Simulation summary

Zn7Y16PbS32 (space group P-43m) / r2SCANh / magnetic moment per atom 0.00 μB per atom
LiSiBO4 (space group I-4) / r2SCAN+rVV10 / magnetic moment per atom 0.00 μB per atom
CdHg2SeS2 (space group Cmc21) / r²SCAN / magnetic moment per atom 0.00 μB per atom
sudovikovite (PtSe2) / vdW-DF-cx / magnetic moment per atom 0.00 μB per atom